First-principles data

Formula	Space group	Case	Method	Result
S$_2$Cl$_2$	Fdd2, #43	-	r2SCAN+D4	theoretical band gap 2.9 eV
Cs5KAu4	I4/m	-	PBE	density 4.38 g/cm³; energy above competing phases 71 meV/atom; cohesive energy 1.85 eV/atom; states at Fermi level 0.25 per eV per atom
BaFeS$_2$O$_8$	C2/m, #12	-	r2SCAN+U	theoretical band gap 3.5 eV
AgVF7	Imma	-	r2SCAN+U	density 3.44 g/cm³; energy above competing phases 21 meV/atom
Zn$_2$BaN$_2$	I4$_1$/amd, #141	-	r2SCAN	shear modulus 26 GPa; Young's modulus 69 GPa
Mn$_2$Y$_3$Li$_2$Te$_8$	P$\bar{3}$m1, #164	-	PBE	density 5.03 g/cm³; cohesive energy 3.80 eV/atom; states at Fermi level 0.28 per eV per atom
GaTlF$_4$	I4/mcm, #140	-	PBE	volume 16 Å³/atom
tetragonal AuCsI$_3$ perovskite	I4/mmm, #139	gap: HSE06, wavelength: 589, thickness: 500	an independent-particle absorption spectrum (r2SCAN+rVV10, shifted to HSE06's gap)	theoretical height of the onset of absorption above the band gap 0.03 eV; spread of the onset of absorption between polarisations 0.57 eV; limiting solar efficiency of a film 500 nm thick 24.3 %; birefringence at 589 nm 1.470
W$_4$B$_2$C$_3$	R$\bar{3}$m, #166	-	r2SCAN	bulk modulus 381 GPa
Hf$_2$Br$_3$Cl$_3$	Pmmn, #59	-	r2SCAN+rVV10	density 5.19 g/cm³; energy above competing phases 29 meV/atom; cohesive energy 4.47 eV/atom
CdNaP	F$\bar{4}$3m, #216	-	r2SCAN	net magnetic moment 0.0 μB/atom
Ba$_2$BC$_3$N$_3$	P2$_1$/m, #11	-	r2SCAN	volume 19 Å³/atom